formula  system  functional  remark  rms width of the whole ESR spectrum from In, Ga and H hyperfine coupling [mT]  root-mean-square width of the entire electron spin resonance spectrum arising from indium, gallium and hydrogen hyperfine interactions (neglecting the nucleus that broadens it most) [mT]  spin participation ratio (as a fraction of a cell of about 170 atoms)
a-InGaZnO4 at a low density of 4.75 g/cm³  O vacancy (charge +1; the missing O was bonded to 1 In, 1 Ga and 2 Zn; nearest metals Zn at 2.1 Å, Ga at 2.2 Å, In at 2.4 Å, Zn at 2.9 Å and Zn at 2.9 Å)  r²SCAN  not checked against measurements; a learned potential made the glass; this form is never the stable one in HSE06  683.4  8.4  0.025